transition-state theory on r2SCAN+rVV10 run on glassy CaMgSi2O6, reaction Si-O + HF → Si-F + H-O of one molecule with one Si-O bond, for cleavage of one typical Si–O bond of length 1.67 Å, Si center bound to 4 O, departing O bound to 2 Si and 1 Ca, angles at O of 88° and 111° to the bond (remark: not checked against measurements; a learned potential made the glass; other bonds change too; the search is unsure in glasses with a metal; includes the molecule's move from another atom, where it may react more easily; rough, as the saddle's unstable mode wasn't resolved; no tunnelling or back reaction) finished: intrinsic rate constant at 400 °C with the molecule in place at the bond (log10 of the value in s⁻¹) = 3.3, intrinsic rate constant at 900 °C with the molecule in place at the bond (log10 of the value in s⁻¹) = 7.4
PBEsol ΔSCF on r2SCAN+rVV10 geometries run on surface-hydroxylated m-HfO2(-111) (2.3 OH_t and 2.3 OH_br per nm²), C atom (in C3NiO3; bonded to O and Ni, and to Hf of the surface) of the adsorbed product of the step Ni(CO)4 → Ni(CO)3* + CO, coverage 0.76 × 10¹⁴ cm⁻² (remark: not checked against measurements; the product may have lower forms; less sure, as electrons probably drifted into a level that the hole pulls down) finished: C 1s core-level shift (CLS) from the C with O and Ni as bonded neighbors in an isolated Ni(CO)4 molecule = -1.70 eV
ωB97X-D3(BJ) run on post-reactive complex in the gas-phase reaction of Ta(CH3O)5 with HCOOH to give Ta(CH3O)4(HCOO) and CH3OH, total electron spin 0 finished: H–O separation for the bond created by the reaction = 1.01 Å, Mayer bond order of the H–O bond formed in the reaction = 0.80
LAK on r2SCAN geometries run on amorphous indium-gallium oxide (1:2 In:Ga), O atom (bonded to 3 Ga at 1.82 to 2.01 Å), non-defective cell, melt-quench realization 5 (remark: such values missed their lab check; a learned potential made the glass) finished: oxygen-17 quadrupolar coupling C_Q = 4.20 MHz
DD-PBE0 on HSE06 geometries run on 4H-SiC, defect pair of a boron-for-carbon substitution and a phosphorus-for-carbon substitution, 4H polytype, charge +1, spin 1/2, on the quasi-cubic site of C and the quasi-cubic site of C, about C1 symmetry, nucleus: Si with 2 C at 1.84 to 1.85 Å, 1 B at 1.93 Å and 1 P at 2.17 Å, 1.93 Å from the atom with the most spin (remark: the isotropic part lacks core polarization) finished: ²⁹Si a_iso = -19.9 MHz, A_dip(²⁹Si) (A∥ = A_iso + 2A_dip) = -8.12 MHz
ωB97M-V//ωB97X-D3(BJ) run on gas-phase formation of Rh(CH3S)(CO)2 and CH3CHCH2 from Rh(CH2CHCH2)(CO)2 and CH3SH by protonolysis (remark: this method missed its lab check on activation energies) finished: Δ‡H at 298 K (singlet PES, referenced to separated reactants) = 44.6 kJ mol⁻¹
LAK on r2SCAN geometries run on amorphous gallium-zinc oxide (1:2 Ga:Zn), O atom (bonded to 1 Ga and 3 Zn; 3.37 Å from the defect) at interstitial H (charge -1; as a hydroxyl; nearest metals Ga at 2.3 Å, Zn at 2.4 Å, Zn at 2.6 Å, Zn at 2.7 Å and Zn at 3.0 Å) (remark: such values missed their lab check; a learned potential made the glass; metals trap two of the electrons, and in HSE06 such forms are almost never as stable as charge +1; includes a lasting rearrangement of the glass) finished: oxygen-17 quadrupolar coupling C_Q = -3.15 MHz
DFT (r2SCAN) run on amorphous In-Ga oxide (In:Ga = 2:1), O atom (bonded to 4 In; to 4 In and 1 Ga without the defect; 3.65 Å from the defect) at interstitial H (charge +1; as a hydroxyl; nearest metals In at 2.3 Å, In at 2.6 Å, In at 2.7 Å, In at 2.7 Å and Ga at 3.0 Å) (remark: such values missed their lab check; a learned potential made the glass) finished: oxygen-17 quadrupolar coupling C_Q = 1.74 MHz, EFG asymmetry parameter η = 0.70
r2SCAN + one-dimensional multiphonon theory with HSE06 coupling run on alpha-quartz SiO2 [P3221], defect pair of a carbon-for-oxygen substitution and an oxygen vacancy, spin magnetic moments of 2 and 1 μB in charge states 0 and -1, respectively (remark: the spin is unsure; a lower electronic state was found; from an extrapolated curve; other routes probably dominate; such values missed their lab check badly, and real capture can be far faster) finished: hole-capture cross section of the -1 charge state at 300 K, direct multiphonon process = 2.2e-22 cm²
hybrid DFT (HSE06) run on Al7BN8 [Cm], Sr on B's site, an ordered alloy, with the pure elements as reservoirs (remark: not checked against measurements) finished: formation energy (E_F = E_g/2) = 0.49 eV, thermodynamically stable charge state at E_F = E_VBM + E_g/2 = -1 e, ΔE_f(q = +1) with the Fermi energy at the VBM = 1.79 eV, ΔE_f(q = 0) with the Fermi energy at the VBM = 2.38 eV, ΔE_f(q = -1) with the Fermi energy at the VBM = 3.01 eV
r2SCAN ΔSCF on r2SCAN+rVV10 geometries run on bare TiO2 anatase (101) surface, Cl atom (bonded to Zr) of intact adsorbed ZrCl4, coverage 0.86 × 10¹⁴ cm⁻² (remark: its lab check passed, but had no case like this) finished: binding energy E_b of the chlorine 2p3/2 level with respect to the vacuum level of the surface without adsorbates (calibrated to one measured line) = 203.42 eV
DFT (r2SCAN) run on silicon interfacial diffusion at the coincidence-lattice interface of Mo(110) against Si3N4(0001) in its β phase, lattices matched 15:2 by surface cells, in-plane rotation 19.5°, Si3N4 lattice strained to fit by 3.6% and 1.5% (remark: this method missed its lab check; an idealized interface) finished: Q along [-111] (formation + migration) = 3.74 eV, Q along [1-12] (formation + migration) = 3.74 eV, activation energy difference relative to bulk diffusion, along the easiest direction = -0.50 eV, Q_gb,min − Q_bulk + E_seg = -1.17 eV